Calculated properties

GeSi2C3 (space group P63mc)
functional: r2SCAN
compression modulus: 215 GPa